Computed values

compound	space group	system	functional	remark	result
MnH₂	I4/mmm, no. 139	at 10 GPa	PBEsol+SOC	not the ground state	net magnetic moment 0.0 μB/atom
In2TaNbO8	P2	-	mBJ	-	onset of strong absorption (10 per μm) 4.824 eV; reflectance at 589 nm 11.86 %; refractive index at 589 nm 2.050; extinction coefficient at 589 nm 0.000; refractive index at 193 nm 2.375; extinction coefficient at 193 nm 0.946